With r²SCAN's bands and phonons, by Fröhlich's formula, we obtain for orthorhombic MgGeN2 (Pna21) a Fröhlich α (electron or hole, whichever is larger) with r2SCAN phonons of 1.4.
Calculations on Sc₂CaO₄ (Pnma) (temperature: 300, mass of: Ca, mass: 157.2) with Boltzmann equation in r²SCAN, with Ca's mass set to 157.2 yield an off-diagonal share of the phonon thermal conductivity at 300 K from r2SCAN Boltzmann transport with one atomic species assigned a different mass of 9.72 %, a 4-phonon to total scattering rate ratio τ_4ph⁻¹/τ_tot⁻¹ for heat-carrying modes with one element's mass rescaled (phonon BTE, r2SCAN, 300 K) of 7.7 %, a mean free path Λ_50 at which the normalized cumulative κ_lat reaches 0.5 (r²SCAN BTE, one element's mass modified, T = 300 K) of 11.6 nm, a κ_L along a at 300 K (BTE, r2SCAN, one element's mass modified) of 3.97 W/mK, a b-axis lattice thermal conductivity at 300 K (BTE, r2SCAN) with the atomic mass of one element changed of 9.20 W/mK and a lattice thermal conductivity along the c axis at 300 K (BTE, r2SCAN, one element's mass modified) of 3.10 W/mK.
Calculations on Mo3Pt2N (P4132) with r²SCAN yield a bandwidth of hyperbolic dispersion of 0.00 eV, a C* value in CIELAB colour space of 2, a CIE L* of 84.3, a CIELAB red–green component of -2, a color coordinate b* of 1 and a minimum plasma energy over polarizations of 1.22 eV.
With r²SCAN, we obtain for the (001) surface of Sc10Al4O3 (I4/mmm) an E_surf of 0.8 J m⁻².